Calculated properties

HfIn3O6 (R-3); DFT-r2SCAN; bulk modulus K: 150 GPa
Ga2Te3 (Cc); DFT-r2SCAN; formation energy: -0.40 eV/atom; vs lab value: Ga2Te3 (α, F-43m): formation enthalpy -239 kJ/mol
Co4Fe (I4/m), (100)-oriented surface; DFT-r2SCAN; specific surface energy: 2.76 J m⁻²
A15 IrNb3; DFT-r2SCAN; mass density: 11.46 g/cm3; signed distance to the hull of all other phases (positive above): -115 meV per atom; energy of cohesion: 7.09 eV/atom; DOS(EF): 0.54 per eV per atom; vs lab value: density 11.52 g/cm³
ScHf2Sn (Cmcm), (001) surface; DFT-r2SCAN; work function: 3.92 eV
W3Al2C (P4132); r2SCAN, intrinsic part, bands filled at 300 K; σSH (r2SCAN, spin ∥ spin current): 0 ħ/e S/cm; spin Hall conductivity (r2SCAN): -399 ħ/e S/cm
PRbSn (P63mc); TASK; calculated difference between the minimum direct gap and the fundamental gap with the TASK functional: 0.05 eV
CIn2Th3 (Cmmm); DFT-r2SCAN; mass density: 9.99 g/cm3; signed distance to the hull of all other phases (positive above): 15 meV per atom; energy of cohesion: 5.46 eV/atom; DOS(EF): 0.69 per eV per atom
O3PdV (P-1); r2SCAN+U (remark: the magnetic order is undecided); maximum local magnetic moment: 0.78 μB; μ0M: 0.20 T; lowest energy among non-FM spin configurations, referenced to FM: 0.0 meV per magnetic atom
AgGaSe4Zn2 (I-42m); PBEsol, with HSE06's band energies; share of electron resistivity from LA and TA phonon scattering (nearest 5%): 0.00 %; electron momentum scattering time: 77 fs; mobility of electrons along the most favourable axis, calculated with full matrix elements: 1000 cm2/V·s; thermopower magnitude at an electron density of 10¹⁸ cm⁻³ from the same model: 210 μV K⁻¹; n-type density-of-states effective mass from HSE06 bands: 0.13 m₀; relative contribution of acoustic modes to the resistivity of holes, to the nearest 5%: 5 %
AlCaLiN2 (P21/c); DFT-r2SCAN; lattice thermal conductivity along the most conductive direction at room temperature (BTE, r2SCAN): 10.82 W/mK
Mo2Ta (I4/mmm); the Boltzmann equation for a metal (r2SCAN, scaled by Ziman's formula, with PBEsol's spin-orbit correction); phonon contribution to the resistivity at 77 K from Ziman's formula with the r2SCAN functional and any spin-orbit coupling (SOC) correction: 0.52 μΩ-cm
HgZnSeS (R3m), element: Hg; r2SCAN, harmonic; r2SCAN rms vibrational amplitude of Hg per Cartesian direction at 298 K: 0.174 Å
Ge2Se3 (P21/c); optB86b-vdW; mass density: 4.96 g/cm3; signed distance to the hull of all other phases (positive above): 59 meV per atom
rock-salt LaO (Fm-3m); DFT-r2SCAN; cell volume per atom: 17.2 Å³/atom
Mg8O16V5 (C2/m), gap: HSE06, wavelength: 365, period: 100, width: 30, height: 150; r2SCAN+U with the gap of HSE06, with independent particles; refractive index n of the film at 365 nm: 1.99; film extinction coefficient at 365 nm: 0.09
N2SiTi4 (Cmcm), (023)-oriented surface; DFT-PBEsol; work function: 3.60 eV
Sb5Sc6Te (C2/m); r2SCAN+rVV10; total magnetic moment per atom: 0.00 μB per atom
HgO4Sc2 (Fd-3m); r2SCANh; electronic part of the relative permittivity (εel): 4.55; frequency of the lowest-lying optic mode at the zone centre: 81 cm^-1; highest Γ-point phonon frequency including LO–TO splitting: 646 cm^-1
CaGe (Cmcm); optB86b-vdW; cell volume per atom: 24.3 Å³/atom
GeSSe (P21/c); r2SCAN+D4; bulk modulus K: 16 GPa
Ga2PSb (I-42d), temperature: 300, bands: hse06, carriers: electrons, doping: 19; phonons at Γ and the response to a field (r2SCAN); AMSET input static dielectric constant ε0: 14.0; effective PO phonon energy ħω_PO: 38 meV
Ge3Si (P-4m2); r2SCANh; calculated energy gap: 0.99 eV
α-P4S4; BSE on r2SCAN; linear dichroism in S K-edge XAS: 0.66 Mb; Bethe-Salpeter exciton binding energy Eb of the first S 1s absorption peak: 1.5 eV